First-principles data

crystal & case & functional & remark & Fermi energy relative to the Si VBM at which charge states +1 and 0 are equally stable [eV] & Fermi energy relative to the Si VBM at which charge states 0 and -1 are equally stable [eV] \\
\hline
regular Si-Si bond with added H near the interface of nitrided SiO2 on Si(001) & 1.2 Å into the Si from interface 1 & TASK & one site in one model; a metastable level in HSE06; the defect moves or rebonds away from this site; the same calculation in HSE06 missed its lab check & 0.66 & 0.57 \\